{"formula": "PdBi", "sg": "No. 194", "case": "neutral palladium self-interstitial (Pd_i), 32-atom cell", "xc": "PBE", "DOS within ~0.4 eV of EF [states/eV per atom]": 0.503}
{"formula": "BiSbTe3", "sg": "No. 160", "case": "neutral tellurium vacancy (V_Te) (next to 3 Sb), 35-atom cell", "xc": "PBE+D3(BJ)", "mean outward relaxation of the nearest neighbours around the defect [Å]": -0.121, "maximum atomic displacement in the host lattice [Å]": 0.133}